Calculated properties

| Compound | Case | Method | Remark | Result |
|---|---|---|---|---|
| a-In-Ga-O (cation ratio In:Ga = 1:5) | Ga atom (bonded to 4 O at 1.82 to 1.86 Å), defect-free, quenched sample 6 | HSE06 on r2SCAN geometries | such values missed their lab check; a learned potential made the glass | nuclear quadrupole coupling constant C_Q of ⁷¹Ga 11.6 MHz |
| a-Ga-Zn-O (cation ratio Ga:Zn = 2:1) | Ga atom (bonded to 4 O; 3.99 Å from the defect) at an O vacancy holding one H (charge +1; as H on metal; the missing O was bonded to 3 Ga; nearest metals Ga at 1.6 Å, Ga at 2.2 Å, Ga at 2.7 Å, Zn at 3.2 Å and Ga at 3.5 Å) | LAK on r2SCAN geometries | such values missed their lab check; a learned potential made the glass | nuclear quadrupole coupling constant C_Q of ⁷¹Ga 23.6 MHz |
| amorphous mixed oxide of indium, gallium and zinc in the atomic proportions 2:3:1 | Ga atom (bonded to 4 O; 3.52 Å from the defect) at an O vacancy holding one H (charge +1; as H on metal; the missing O was bonded to 2 In and 2 Ga; nearest metals Ga at 1.9 Å, Ga at 2.4 Å, In at 2.4 Å, In at 2.8 Å and In at 3.4 Å) | r²SCAN | such values missed their lab check; a learned potential made the glass | nuclear quadrupole coupling constant C_Q of ⁷¹Ga -30.4 MHz; electric-field-gradient (EFG) asymmetry η 0.37 |
| amorphous mixed oxide of indium, gallium and zinc in the atomic proportions 1:4:1 | Ga atom (bonded to 4 O; 3.93 Å from the defect) at an O vacancy (charge +2; the missing O was bonded to 2 Ga and 1 Zn; nearest metals Ga at 1.9 Å, Zn at 2.1 Å, Ga at 2.6 Å, Ga at 3.4 Å and Ga at 3.4 Å) | LAK on r2SCAN geometries | such values missed their lab check; a learned potential made the glass; includes a lasting rearrangement of the glass | nuclear quadrupole coupling constant C_Q of ⁷¹Ga 17.8 MHz |
| a-In-Ga-O (cation ratio In:Ga = 1:2) | Ga atom (bonded to 6 O at 1.91 to 2.17 Å), defect-free, quenched sample 4 | HSE06 on r2SCAN geometries | such values missed their lab check; a learned potential made the glass | nuclear quadrupole coupling constant C_Q of ⁷¹Ga -6.3 MHz |
| a-Ga-Zn-O (cation ratio Ga:Zn = 1:1) | Ga atom (bonded to 4 O; 2.36 Å from the defect) at interstitial H (charge -1; as a hydroxyl; nearest metals Ga at 2.4 Å, Zn at 2.5 Å, Zn at 2.5 Å, Ga at 2.8 Å and Ga at 3.0 Å) | HSE06 on r2SCAN geometries | such values missed their lab check; a learned potential made the glass; metals trap two of the electrons | nuclear quadrupole coupling constant C_Q of ⁷¹Ga -20.5 MHz |
| a-Ga-Zn-O (cation ratio Ga:Zn = 1:2) | Ga atom (bonded to 5 O; to 4 O without the defect; 2.52 Å from the defect) at interstitial H (charge -1; as a hydroxyl; nearest metals Ga at 2.3 Å, Ga at 2.5 Å, Ga at 2.5 Å, Zn at 3.0 Å and Zn at 3.5 Å) | r²SCAN | such values missed their lab check; a learned potential made the glass; metals trap two of the electrons, and in HSE06 such forms are almost never as stable as charge +1 | nuclear quadrupole coupling constant C_Q of ⁷¹Ga 20.3 MHz; electric-field-gradient (EFG) asymmetry η 0.87 |
| amorphous In-Ga-Zn oxide (In:Ga:Zn = 1:2:1) | Ga atom (neighbours O at 1.81, 1.86, 1.88 and 1.98 Å; nearest metal Ga at 2.78 Å; 2.11 Å from the defect) at an O vacancy (charge +2; the missing O was bonded to 1 In and 2 Ga; nearest metals Ga at 2.1 Å, Ga at 2.3 Å, In at 3.2 Å, In at 3.4 Å and Ga at 3.5 Å) | r²SCAN | such values missed their lab check; a learned potential made the glass; the structure isn't a minimum in HSE06; includes a lasting rearrangement of the glass | nuclear quadrupole coupling constant C_Q of ⁷¹Ga 32.9 MHz; electric-field-gradient (EFG) asymmetry η 0.26 |
| a-In-Ga-O (cation ratio In:Ga = 2:1) | Ga atom (neighbours O at 1.87, 1.91, 1.96 and 2.24 Å; H at 1.64 Å; nearest metal Ga at 2.81 Å; 1.64 Å from the defect) at an O vacancy holding one H (charge +1; as H on metal; the missing O was bonded to 2 In and 2 Ga; nearest metals Ga at 1.8 Å, In at 2.2 Å, Ga at 2.3 Å, In at 2.4 Å and Ga at 3.4 Å) | r²SCAN | such values missed their lab check; a learned potential made the glass; the structure isn't a minimum in HSE06; the sign means little, as η is near 1 | nuclear quadrupole coupling constant C_Q of ⁷¹Ga 18.7 MHz; electric-field-gradient (EFG) asymmetry η 0.95 |
| a-Ga-Zn-O (cation ratio Ga:Zn = 5:1) | Ga atom (bonded to 5 O; 3.07 Å from the defect) at an O vacancy (charge 0; the missing O was bonded to 3 Ga; nearest metals Ga at 1.5 Å, Ga at 1.6 Å, Ga at 2.8 Å, Ga at 3.1 Å and Ga at 3.7 Å) | r²SCAN | such values missed their lab check; a learned potential made the glass | nuclear quadrupole coupling constant C_Q of ⁷¹Ga 12.4 MHz; electric-field-gradient (EFG) asymmetry η 0.84 |
| amorphous In-Ga-Zn oxide (In:Ga:Zn = 2:1:3) | Ga atom (bonded to 4 O at 1.83 to 1.89 Å), defect-free, quenched sample 6 | HSE06 on r2SCAN geometries | such values missed their lab check; a learned potential made the glass | nuclear quadrupole coupling constant C_Q of ⁷¹Ga 16.5 MHz |
| amorphous Ga2O3 | Ga atom (bonded to 4 O; 3.94 Å from the defect) at interstitial H (charge +1; as a hydroxyl; nearest metals Ga at 2.4 Å, Ga at 2.5 Å, Ga at 2.7 Å, Ga at 3.0 Å and Ga at 3.5 Å) | r²SCAN | such values missed their lab check; a learned potential made the glass; includes a lasting rearrangement of the glass | nuclear quadrupole coupling constant C_Q of ⁷¹Ga 27.9 MHz; electric-field-gradient (EFG) asymmetry η 0.55 |
| amorphous In-Ga-Zn oxide (In:Ga:Zn = 4:1:1) | Ga atom (bonded to 5 O at 1.83 to 2.15 Å), defect-free, quenched sample 6 | r²SCAN | such values missed their lab check; a learned potential made the glass | nuclear quadrupole coupling constant C_Q of ⁷¹Ga -7.4 MHz; electric-field-gradient (EFG) asymmetry η 0.57 |
| amorphous In-Ga-Zn oxide (In:Ga:Zn = 1:3:2) | Ga atom (bonded to 4 O at 1.81 to 1.87 Å) (the higher in coupling of 2 such), defect-free, quenched sample 8 | HSE06 on r2SCAN geometries | such values missed their lab check; a learned potential made the glass | nuclear quadrupole coupling constant C_Q of ⁷¹Ga 15.5 MHz |
| a-In-Ga-O (cation ratio In:Ga = 1:1) | Ga atom (bonded to 5 O at 1.84 to 2.05 Å), defect-free, quenched sample 6 | r²SCAN | such values missed their lab check; a learned potential made the glass | nuclear quadrupole coupling constant C_Q of ⁷¹Ga 10.9 MHz; electric-field-gradient (EFG) asymmetry η 0.54 |
| amorphous In-Ga-Zn oxide (In:Ga:Zn = 3:1:2) | Ga atom (bonded to 4 O; 2.84 Å from the defect) at interstitial H (charge -1; as a hydroxyl; nearest metals Ga at 2.3 Å, Zn at 2.6 Å, In at 2.7 Å, Ga at 2.8 Å and In at 2.8 Å) | HSE06 on r2SCAN geometries | such values missed their lab check; a learned potential made the glass; it may ionize in a larger cell; metals trap two of the electrons, and in HSE06 such forms are almost never as stable as charge +1 | nuclear quadrupole coupling constant C_Q of ⁷¹Ga 18.4 MHz |